Simulation summary

At the DFT-PBEsol level, monoclinic Sc₂TaNbO₈ in P2, #3 shows an εs of 25. According to DFT-PBEsol, rhombohedral Mg₃ZnC₄N₈ in R3̄m, #166 has an εs of 11. According to DFT-PBEsol, monoclinic ordered Al₀.₂₅Ga₀.₇₅O in C2, #5 has an εs of 15.